1. Pd<sub>2</sub>SbHg (space group Fm-3m): DFT-PBE density of states within about 0.2 eV of the Fermi energy 0.349 states/eV per atom
2. In<sub>2</sub>YN<sub>3</sub> (space group P-3m1), on the lattice of YSc2N3: DFT-r2SCAN polycrystalline shear modulus in the Voigt-Reuss-Hill approximation 120.2 GPa, Hill-averaged Young's modulus 308.0 GPa, stiffness matrix element C11 418.2 GPa, stiffness matrix element C12 158.4 GPa, stiffness matrix element C13 138.1 GPa
3. Al6P4SbAs (space group Cm): DFT-PBEsol polycrystalline shear modulus in the Voigt-Reuss-Hill approximation 41.14 GPa, Hill-averaged Young's modulus 104.8 GPa, ν (Hill average) 0.274, Vickers hardness H<sub>V</sub> from an empirical formula 6.211 GPa, longitudinal sound velocity v<sub>l</sub> (polycrystalline) 6.615 km s⁻¹
4. Al<sub>2</sub>GaN<sub>3</sub> (space group P3m1), P3m1 order with 33% unlike pairs: PBE+D3(BJ) (remark: doubtful: it includes the strain energy of another functional's geometry) E<sub>form</sub> -1.18 eV atom⁻¹